Simulation summary

According to DFT-r2SCAN, a Be atom occupying an In lattice site complexed with a S atom occupying a P lattice site in zinc-blende InP in F-43m, No. 216 (charge 0, atom: S with 1 Be at 2.36 Å and 3 In at 2.64 Å, part of the defect) has a S Bader charge q (ground state) of -1.00 e.